| Crystal | Symmetry | Case | Method | Result |
|---|---|---|---|---|
| V4MnRu | P4/mmm | +3% shear strain between [100] and [001] | r²SCAN | average nearest-neighbor distance ⟨d_NN⟩ 2.508 Å; minimum distance from Ru to its nearest neighbors 2.555 Å; first-shell Ru bond distance (max.) 2.595 Å |
| layered perovskite strontium pyroniobate | Cmc21, orthorhombic | uniaxial [001] strain of -2.4%, laterally clamped | r²SCAN | average nearest-neighbor distance ⟨d_NN⟩ 2.007 Å; minimum distance from O to its nearest neighbors 1.818 Å; first-shell O bond distance (max.) 2.203 Å |
| tetragonal manganese zinc nitride (Mn2Zn2N) | P4/mmm, tetragonal | using the Mn2Cu2N cell parameters | GGA-PBEsol | average nearest-neighbor distance ⟨d_NN⟩ 2.059 Å; mean distance d_avg of the 2 nearest atoms from the Zn site 1.927 Å |
| cubic BaCaTaNbO6 | F-43m, cubic | uniaxial [001] strain of +3%, laterally clamped | r²SCAN | average nearest-neighbor distance ⟨d_NN⟩ 2.193 Å; minimum distance from Ca to its nearest neighbors 2.864 Å; first-shell Ca bond distance (max.) 2.907 Å |
| tetragonal tin platinum sulfide (SnPtS4) | I41md, tetragonal | using the TiPtS4 cell parameters | r²SCAN | average nearest-neighbor distance ⟨d_NN⟩ 2.341 Å; mean distance d_avg of the 6 nearest atoms from the Sn site 2.442 Å |
| tetragonal magnesium lead zinc sulfide (MgPb2ZnS4) | I-4, tetragonal | - | GGA-PBEsol | average nearest-neighbor distance ⟨d_NN⟩ 2.474 Å; minimum distance from Pb to its nearest neighbors 2.830 Å; first-shell Pb bond distance (max.) 2.848 Å |
| monoclinic intermetallic V4Pd5Pt3 | C2, monoclinic | biaxially strained by +4.5% in the (001) plane, cell otherwise fixed | r²SCAN | average nearest-neighbor distance ⟨d_NN⟩ 2.694 Å; minimum distance from V to its nearest neighbors 2.668 Å; first-shell V bond distance (max.) 3.032 Å |
| cubic Cd3SbBr3 | Pm-3m, cubic | biaxially strained by -3.6% in the (111) plane, cell otherwise fixed | r²SCAN | average nearest-neighbor distance ⟨d_NN⟩ 2.852 Å; minimum distance from Cd to its nearest neighbors 2.852 Å; first-shell Cd bond distance (max.) 2.852 Å |
| ScPbIO6 | P312 | on the lattice of GaPbIO6 | r²SCAN | average nearest-neighbor distance ⟨d_NN⟩ 1.961 Å; mean distance d_avg of the 6 nearest atoms from the Sc site 2.064 Å |
| Ti4GaSiC2 | P-6m2 | on the lattice of Ti4CdSiC2 | r²SCAN | average nearest-neighbor distance ⟨d_NN⟩ 2.303 Å; mean distance d_avg of the 12 nearest atoms from the Ga site 2.997 Å |
| rhombohedral intermetallic V6Ru7 | R-3m, rhombohedral | uniaxial [0001] strain of +1.5%, laterally clamped | r²SCAN | average nearest-neighbor distance ⟨d_NN⟩ 2.498 Å; minimum distance from Ru to its nearest neighbors 2.393 Å; first-shell Ru bond distance (max.) 3.002 Å |
| monoclinic RuTeSe | P2/m, monoclinic | using the FeTeSe cell parameters | r²SCAN | average nearest-neighbor distance ⟨d_NN⟩ 2.461 Å; mean distance d_avg of the 6 nearest atoms from the Ru site 2.484 Å |
| LaPdIn2Si | I4mm | +3.6% shear strain between [001] and [100] | r²SCAN | average nearest-neighbor distance ⟨d_NN⟩ 2.652 Å; minimum distance from Si to its nearest neighbors 2.321 Å; first-shell Si bond distance (max.) 2.321 Å |
| tetragonal intermetallic CsCd4Bi3 | P4/mmm, tetragonal | using the RbCd4Bi3 cell parameters | r²SCAN | average nearest-neighbor distance ⟨d_NN⟩ 3.102 Å; mean distance d_avg of the 20 nearest atoms from the Cs site 4.368 Å |
| cinnabar (mercury(II) sulfide) | P3221, trigonal | [1-100], [11-20] shear strain component = +1.5% | HSE06+D3 | average nearest-neighbor distance ⟨d_NN⟩ 2.367 Å; minimum distance from Hg to its nearest neighbors 2.366 Å; first-shell Hg bond distance (max.) 2.367 Å |
| monoclinic Lu6TeSSe | Cm, monoclinic | using the Sc6TeSSe cell parameters | GGA-PBEsol | average nearest-neighbor distance ⟨d_NN⟩ 2.684 Å; first-shell ⟨d⟩ at the Lu site 2.874 Å |
| t-zirconium(IV) oxide | - | [100], [001] shear strain component = +2.25% | HSE | average nearest-neighbor distance ⟨d_NN⟩ 2.070 Å; minimum distance from Zr to its nearest neighbors 2.069 Å; first-shell Zr bond distance (max.) 2.075 Å |
| rhombohedral intermetallic W7Rh6 | R-3m, rhombohedral | using the Hf7Rh6 cell parameters | r²SCAN | average nearest-neighbor distance ⟨d_NN⟩ 2.681 Å; first-shell ⟨d⟩ at the W site 3.039 Å |
| monoclinic Sc2BiSbS6 | Cm, monoclinic | using the Sc2BiSbSe6 cell parameters | r2SCAN+D3(BJ) | average nearest-neighbor distance ⟨d_NN⟩ 2.609 Å; first-shell ⟨d⟩ at the S site 2.753 Å |
| Zn3PrBi2 | P-3m1 | +3.6% biaxial strain in the (0001) plane, other dimensions held | GGA-PBEsol | average nearest-neighbor distance ⟨d_NN⟩ 3.031 Å; minimum distance from Zn to its nearest neighbors 2.939 Å; first-shell Zn bond distance (max.) 3.490 Å |
| Ti4Mn3Ru | Pmmm | -2.4% biaxial strain in the (001) plane, other dimensions held | GGA-PBEsol | average nearest-neighbor distance ⟨d_NN⟩ 2.510 Å; minimum distance from Ru to its nearest neighbors 2.518 Å; first-shell Ru bond distance (max.) 2.598 Å |
| monoclinic bismuth yttrium indium oxide (Bi2YInO6) | Pc, monoclinic | biaxially strained by +2.4% in the (001) plane, cell otherwise fixed | r²SCAN | average nearest-neighbor distance ⟨d_NN⟩ 2.196 Å; minimum distance from In to its nearest neighbors 2.169 Å; first-shell In bond distance (max.) 2.284 Å |
| tetragonal intermetallic ScPt2Ga7 | I4/mmm, tetragonal | biaxially strained by +2.4% in the (110) plane, cell otherwise fixed | r²SCAN | average nearest-neighbor distance ⟨d_NN⟩ 2.643 Å; minimum distance from Pt to its nearest neighbors 2.537 Å; first-shell Pt bond distance (max.) 2.651 Å |
| HgCd4S3Se2 | Imm2 | on the lattice of HgZn4S3Se2 | r²SCAN | average nearest-neighbor distance ⟨d_NN⟩ 2.416 Å; mean distance d_avg of the 4 nearest atoms from the Cd site 2.432 Å |